{"formula": "Mg7Sn2Sb2", "sg": "R-3m", "case": "temperature: 300, bands: hse06, carriers: electrons, doping: 19", "xc": "perturbation theory (r2SCAN)", "high-frequency dielectric constant used as input to AMSET": 13.4}
{"formula": "cubic AgCu3O2", "sg": "I4_132", "case": "temperature: 600, bands: hse06, carriers: electrons, doping: 19", "xc": "perturbation theory (r2SCAN+U)", "high-frequency dielectric constant used as input to AMSET": 6.6}
{"formula": "orthorhombic Cu2TiSe3", "sg": "C222", "case": "temperature: 600, bands: hse06, carriers: holes, doping: 19", "xc": "perturbation theory (r2SCAN)", "high-frequency dielectric constant used as input to AMSET": 8.8}
{"formula": "trigonal Cu5Sc3Se7", "sg": "P3", "case": "temperature: 300, bands: hse06, carriers: electrons, doping: 19", "xc": "perturbation theory (r2SCAN)", "high-frequency dielectric constant used as input to AMSET": 11.6}
{"formula": "ZnAs", "sg": "Pbca", "case": "temperature: 900, bands: hse06, carriers: holes, doping: 19", "xc": "perturbation theory (r2SCAN)", "high-frequency dielectric constant used as input to AMSET": 16.4}
{"formula": "hexagonal K3Sb7O9S3", "sg": "P6_3", "xc": "perturbation theory (r2SCAN)", "high-frequency dielectric constant used as input to AMSET": 4.7}
{"formula": "rhombohedral Li5SrMgBi2Sb", "sg": "R3m", "xc": "perturbation theory (r2SCAN)", "high-frequency dielectric constant used as input to AMSET": 10.2}
{"formula": "CuNbW2Te6", "sg": "Cmc21", "case": "temperature: 600, bands: hse06, carriers: holes, doping: 19", "xc": "perturbation theory (r2SCAN)", "high-frequency dielectric constant used as input to AMSET": 16.1}
{"formula": "orthorhombic CuSbTeSe", "sg": "Pnma", "case": "temperature: 600, bands: hse06, carriers: holes, doping: 19", "xc": "perturbation theory (r2SCAN)", "high-frequency dielectric constant used as input to AMSET": 16.1}
{"formula": "monoclinic LuAu3O6", "sg": "C2/m", "case": "temperature: 900, bands: hse06, carriers: electrons, doping: 19", "xc": "perturbation theory (r2SCAN)", "high-frequency dielectric constant used as input to AMSET": 6.4}
{"formula": "AuInSiTe4", "sg": "C2", "xc": "perturbation theory (r2SCAN)", "high-frequency dielectric constant used as input to AMSET": 7.7}
{"formula": "monoclinic Sn2As3P", "sg": "Cm", "case": "temperature: 900, bands: hse06, carriers: holes, doping: 19", "xc": "perturbation theory (r2SCAN)", "high-frequency dielectric constant used as input to AMSET": 14.7}
{"formula": "monoclinic ScSbTe3", "sg": "C2/c", "case": "temperature: 600, bands: hse06, carriers: holes, doping: 19", "xc": "perturbation theory (r2SCAN)", "high-frequency dielectric constant used as input to AMSET": 14.8}
{"formula": "monoclinic K2GaAlSn4", "sg": "P2_1", "case": "temperature: 900, bands: hse06, carriers: electrons, doping: 19", "xc": "perturbation theory (r2SCAN)", "high-frequency dielectric constant used as input to AMSET": 18.5}
{"formula": "NaAlSb4", "sg": "Pnma", "case": "temperature: 600, bands: hse06, carriers: electrons, doping: 19", "xc": "perturbation theory (r2SCAN)", "high-frequency dielectric constant used as input to AMSET": 13.6}
{"formula": "trigonal Cd3Te2S", "sg": "P3m1", "xc": "perturbation theory (r2SCAN)", "high-frequency dielectric constant used as input to AMSET": 7.1}